LDA gives Ba2SnS3 in No. 164 a bulk modulus B_0 of 55 GPa.
PET-OMat-S (machine-learned potential) gives ZrPtGe in P-6m2 a bulk modulus B_0 of 154 GPa.